Simulation summary

With BEEF-vdW, we obtain for ordered TaGe$_{0.5}$Si$_{1.5}$ in P4mm an enthalpy of formation of -0.30 eV/atom.

Calculations on RbNbTe$_2$ in P-6m2 with r²SCAN yield a volume of 29.7 Å^3/atom.